At the r2SCAN+rVV10 level, orthorhombic Mo3Ga3Ge2As (Fdd2, orthorhombic) (remark: the magnetic order is undecided) shows a net spin moment of 0.12 μB/atom.
According to r2SCAN+U, tetragonal Ge2VO6 (P42/mnm, tetragonal) has a net spin moment of 0.00 μB/atom.
At the r2SCAN level, cubic MgNi4Sn (F-43m, cubic) shows a net spin moment of 0.00 μB/atom.
According to PBEsol, monoclinic Sc2ZrTe4 (P21/m, monoclinic) has a net spin moment of 0.00 μB/atom.
According to r2SCAN, monoclinic Ag5IF4 (C2/m, monoclinic) has a net spin moment of 0.00 μB/atom.
At the r2SCAN+rVV10 level, MnAuF9 (P-3) (remark: the magnetic order is undecided) shows a net spin moment of 0.00 μB/atom.
At the r2SCAN level, VGe2 (I4/mmm) shows a net spin moment of 0.00 μB/atom.
At the r2SCAN+rVV10 level, C6H8O2N2S (P-1) shows a net spin moment of 0.00 μB/atom.
According to r2SCAN, cubic RaPdSi (P213, cubic) has a net spin moment of 0.00 μB/atom.
At the HSE06+D3 level, trigonal Pb2Sb3O9Br (P-3, trigonal) shows a net spin moment of 0.00 μB/atom.
At the HSE06 level, trigonal La7ScTi8Sb8O48 (P312, trigonal) shows a net spin moment of 0.00 μB/atom.
According to r2SCAN, cubic Ni20GaGe2B6 (Fm-3m, cubic) has a net spin moment of 0.00 μB/atom.
According to HSEsol, tetragonal CsNa2Ba2H7 (I4/mmm, tetragonal) has a net spin moment of 0.00 μB/atom.
At the r2SCAN+rVV10 level, trigonal Al(PO3NH3)(SO4) (P3, trigonal) shows a net spin moment of 0.00 μB/atom.
According to r2SCAN, Hf3O3N2 (Cmcm) has a net spin moment of 0.00 μB/atom.
At the r2SCAN level, rhombohedral Zn5Ga2O8 (R3m, rhombohedral) shows a net spin moment of 0.00 μB/atom.